Simulation summary

According to r2SCAN+SOC, the (100) surface of GeSiCSn (space group Pmm2) (9.0 Å film) has a work function of 4.76 eV.
At the AM05 level, trigonal As2 Rh1 Sc6 (space group P31m, no. 157) shows a density of states within about 0.4 eV of the Fermi level of 1.176 states/eV per atom.
At the LDA (VWN) level, orthorhombic Hf2 O1 (space group Pnnm, no. 58) shows a calculated band gap of 0.00 eV.
According to r²SCAN, an Ir-for-Pt substitution in trigonal Ge1 Hf1 Pt1 (space group P31m, no. 157) (1 in 9) (remark: doubtful: the cells may differ in a second way, such as a distortion that only some of them made, so their differences needn't come from the stated change) has a density of states within about 0.4 eV of the Fermi level of 0.336 states/eV per atom.
At the PBEsol level, a neutral Al vacancy in TiCoAl (space group I4mm) (27-atom cell, from the pure elements) shows a formation energy of 2.95 eV.
At the r2SCAN50 level, a Sb-for-S substitution in trigonal Ba2 H2 S1 (space group P-3m1, no. 164) (1 in 6) shows a net spin moment of the cell of 1 μB and a largest spin moment on one atom of 0.517 μB.
At the HSE06 level, the (010) surface of CdHgSeTe (space group Pmc21) (7.7 Å film) shows a calculated smallest direct gap of 1.539 eV.
At the HISS level, monoclinic Bi1 In1 Te3 (space group P2_1/m, no. 11) shows a calculated band gap of 1.02 eV.
At the r2SCANh level, Si substituting for As in AsSBr (space group P21/m) (1 in 8) (remark: doubtful) shows a calculated widest gap near the Fermi level of 1.231 eV. Measurements on undoped AsSBr (phase not stated) find an optical gap of 2.67 eV (absorption edge).
At the PBEsol level, the (110) surface of B19 WIr (space group Pmma) (5.9 Å film) shows a density of states within about 0.2 eV of the Fermi level of 0.951 states/eV per atom.
According to PBEsol+U, orthorhombic Cd1 S1 Te2 Zn2(100) (space group Imm2, no. 44) (12.6 Å film) (remark: doubtful: it includes the strain energy of another functional's geometry) has a surface energy of 0.28 J/m².
At the PBEsol level, tetragonal C3 Hf1 Nb1 Ti1(110) (space group I4mm, no. 107) (6.7 Å film) shows a surface energy of 1.73 J/m².
At the PBEsol level, monoclinic Bi1 Lu1 O4(010) (space group C2/c, no. 15) (16.4 Å film) shows an ionization energy of 7.14 eV.
According to MACE-MPA-0 (machine-learned potential), a Sb-for-Hg substitution (site 1 of 3) in triclinic Cd3 Hg3 Mg1 S7 (space group P1, no. 1) (1 in 6) has a substitution energy of 0.80 eV.
According to PET-OMAD-S (machine-learned potential), orthorhombic As1 Mg1 Sb1 Si1 (space group I2_12_12_1, no. 24) has a volume of 26.4 Å³ per atom.
At the r²SCAN level, Re on a lattice site (site 2 of 3) in open-framework silicon (Si24) (1 in 36) shows a lattice constant a of 3.824 Å, a lattice constant b of 10.71 Å, a lattice constant c of 12.76 Å, a mean distance from the doped site to its 4 nearest neighbours of 2.385 Å and a change in volume per atom of 0.328 %.
At the r2SCAN+D3(BJ) level, Ge substituting for Mg in bridgmanite (MgSiO3) (space group Pnma) (1 in 8) shows a substitution energy of 6.31 eV.
According to r²SCAN, Al substituting for Cd (site 2 of 4) in Cd4S3Se (space group P3m1) (25% Al) has a calculated widest gap near the Fermi level of 1.417 eV and a calculated gap between filled and empty levels of 0.000 eV.
At the PBEsol level, Cl substituting for F in CaAgF4 (space group I4/mcm) (1 in 16) (remark: doubtful: it relaxed to a cell whose proportions differ from the given one's by over 8%) shows a substitution energy of 2.06 eV.
According to HSE06, zinc-blende beryllium oxide has a calculated widest gap near the Fermi level of 8.696 eV and a calculated gap between filled and empty levels of 8.696 eV. In experiments on BeO (P63mc), the band gap is 10.5 eV.
According to PET-OMat-S (machine-learned potential), monoclinic Ni1 Pd1 Si1 Y2 (space group Cm, no. 8) has a volume of 19.2 Å³ per atom.
At the PBEsol level, a Pd-for-Ir substitution in cubic Al2 Ir1 V1 (space group Fm-3m, no. 225) (1 in 8) shows a density of states within about 0.4 eV of the Fermi level of 0.561 states/eV per atom, a spin polarisation near the Fermi level of 62.99 %, a net spin moment of the cell of 21.32 μB and a largest spin moment on one atom of 2.046 μB.
According to PET-OMat-S (machine-learned potential), cubic Al1 Cu1 Ir1 Zr1 (space group F-43m, no. 216) (remark: without LO-TO splitting) has a highest zone-center phonon of 253 cm⁻¹.
According to v2-sregTM, orthorhombic Sn1 V5(100) (space group Cmmm, no. 65) (8.7 Å film) has a density of states within about 0.2 eV of the Fermi level of 1.097 states/eV per atom.